* wurtzite AlN in P63mc, C on N's site next to Mg on Al's site, charge -1, spin 1/2, about C3v symmetry, nucleus: Al with 3 N at 1.89 to 1.92 Å and 1 C at 1.91 Å, 1.91 Å from the atom with the most spin, mean of 3 alike: hybrid DFT (HSE06) (remark: the isotropic part lacks core polarization) isotropic ²⁷Al hyperfine coupling a -29.2 MHz, axial ²⁷Al hyperfine coupling b (A∥ = a + 2b) 1.88 MHz
* α-Al2O3 in R-3c, C on Al's site next to La on Al's site, charge +2, spin 1/2, about C1 symmetry, nucleus: Al with 5 O at 1.79 to 1.97 Å, 2.69 Å from the atom with the most spin: DD-PBE0 on HSE06 geometries (remark: the isotropic part lacks core polarization) isotropic ²⁷Al hyperfine coupling a -12.0 MHz, axial ²⁷Al hyperfine coupling b (A∥ = a + 2b) 0.70 MHz